Computed values

According to DFT-PBEsol, Co2CuAl4 (space group I4/mmm) has a lowest optical phonon at the zone centre (negative if imaginary) of 69.95 cm⁻¹.
According to DFT-PBEsol, tetragonal MgTi2Pt2 (space group P4/mbm) has a lowest optical phonon at the zone centre (negative if imaginary) of 69.94 cm⁻¹.
According to DFT-PBEsol, monoclinic Ti4Nb2CN5 (space group C2/m) has a lowest optical phonon at the zone centre (negative if imaginary) of 149.5 cm⁻¹.
At the rVV10 level, rhombohedral GaGeSe (space group R-3m) shows a lowest optical phonon at the zone centre (negative if imaginary) of 44.94 cm⁻¹.
At the PET-OMat-S (machine-learned potential) level, hexagonal Hf4ZnAlN2 (space group P-6m2) shows a lowest optical phonon at the zone centre (negative if imaginary) of 46.53 cm⁻¹.
At the MACE-MPA-0 (machine-learned potential) level, Nb4NiAs (space group P4/mcc) shows a lowest optical phonon at the zone centre (negative if imaginary) of 97.68 cm⁻¹.
According to SevenNet-0 (machine-learned potential), Pd6AlSn2 (space group P-62m) (remark: doubtful: it relaxed to a cell whose proportions differ from the given one's by over 8%) has a lowest optical phonon at the zone centre (negative if imaginary) of 55.38 cm⁻¹.
At the PET-MAD-S 1.6 (machine-learned potential) level, K4MgCdSn2 (space group P-6m2) shows a lowest optical phonon at the zone centre (negative if imaginary) of 36.81 cm⁻¹.
According to DFT-PBEsol, monoclinic La2YScO6 (space group P21/c) has a lowest optical phonon at the zone centre (negative if imaginary) of 84.28 cm⁻¹.
At the DFT-PBEsol level, hexagonal ScV2B6 (space group P6/mmm) shows a lowest optical phonon at the zone centre (negative if imaginary) of 287.5 cm⁻¹.
According to DFT-PBEsol, cubic Ra2PbTeO6 (space group Fm-3m) has a lowest optical phonon at the zone centre (negative if imaginary) of -81.66 cm⁻¹.
According to DFT-PBEsol, monoclinic Na2HgF4 (space group C2/m) has a lowest optical phonon at the zone centre (negative if imaginary) of 67.38 cm⁻¹, a mean electronic relative permittivity of 2.382 and a long-wavelength refractive index (mean over directions) of 1.543.
At the PET-OMat-S (machine-learned potential) level, rhombohedral YNi2Cu (space group R-3m) shows a lowest optical phonon at the zone centre (negative if imaginary) of 82.05 cm⁻¹.
At the DFT-PBEsol level, trigonal Ba6NiAu (space group P-31c) shows a lowest optical phonon at the zone centre (negative if imaginary) of 26.21 cm⁻¹.
At the PET-OMat-S (machine-learned potential) level, monoclinic AgTeI (space group C2/m) shows a lowest optical phonon at the zone centre (negative if imaginary) of 21.25 cm⁻¹.
At the DFT-PBEsol level, rhombohedral AuAg4 (space group R-3m) shows a lowest optical phonon at the zone centre (negative if imaginary) of 37.57 cm⁻¹.
At the DFT-PBEsol level, Y2SbTe (space group R-3m) shows a lowest optical phonon at the zone centre (negative if imaginary) of 119.3 cm⁻¹.
According to DFT-PBEsol, monoclinic AgSn2As3 (space group Cc) has a lowest optical phonon at the zone centre (negative if imaginary) of 32.91 cm⁻¹.
According to EAM (force field), tetragonal Fe3Co3Ni (space group I4mm) has a lowest optical phonon at the zone centre (negative if imaginary) of 89.26 cm⁻¹.
According to MACE-MPA-0 (machine-learned potential), TaNbNi (space group Fddd) has a lowest optical phonon at the zone centre (negative if imaginary) of 65.56 cm⁻¹.
According to DFT-PBEsol, orthorhombic CsLi2Sb (space group Pmmn) has a lowest optical phonon at the zone centre (negative if imaginary) of 32.81 cm⁻¹.
At the DFT-PBEsol level, orthorhombic MoNiB2 (space group Pnma) shows a lowest optical phonon at the zone centre (negative if imaginary) of 119.9 cm⁻¹.
According to DFT-PBEsol, orthorhombic V3C2 (space group Cmcm) has a lowest optical phonon at the zone centre (negative if imaginary) of 193.4 cm⁻¹.
At the SevenNet-0 (machine-learned potential) level, orthorhombic SrHN (space group Cmcm) shows a lowest optical phonon at the zone centre (negative if imaginary) of 81.96 cm⁻¹.
At the PET-OMat-S (machine-learned potential) level, Pt4Pd5Zn4 (space group I4/m) shows a lowest optical phonon at the zone centre (negative if imaginary) of 46.65 cm⁻¹.
According to PET-MAD-S 1.6 (machine-learned potential), BiAs3Se6 (space group P21/m) has a lowest optical phonon at the zone centre (negative if imaginary) of 19.14 cm⁻¹.
At the DFT-PBEsol level, V5Ir (space group Cmmm) shows a lowest optical phonon at the zone centre (negative if imaginary) of 145.6 cm⁻¹.
According to DFT-PBEsol, rhombohedral Na2TiTeO6 (space group R-3) has a lowest optical phonon at the zone centre (negative if imaginary) of 74.41 cm⁻¹.
According to rVV10, monoclinic W3Mo2S7Se3 (space group Cm) has a lowest optical phonon at the zone centre (negative if imaginary) of 53.82 cm⁻¹.
At the DFT-PBEsol level, monoclinic Pt3Cu7 (space group C2/m) shows a lowest optical phonon at the zone centre (negative if imaginary) of 69.73 cm⁻¹.
According to MACE-MPA-0 (machine-learned potential), tetragonal Ca2PtAu (space group P4/mmm) has a lowest optical phonon at the zone centre (negative if imaginary) of 55.95 cm⁻¹.
At the PET-OMat-S (machine-learned potential) level, hexagonal YIrBi (space group P-62m) shows a lowest optical phonon at the zone centre (negative if imaginary) of 57.48 cm⁻¹.